1. C14 FeBe2: r2SCAN formation energy from the elements -0.2 eV per atom
2. CuInSnS4 thiospinel (Imma): r2SCAN formation energy from the elements -0.6 eV per atom
3. Gd3Al2 (P4_2/mnm): r2SCAN formation energy from the elements -0.4 eV per atom
4. TiCoGa (P-62m): r2SCAN formation energy from the elements -0.5 eV per atom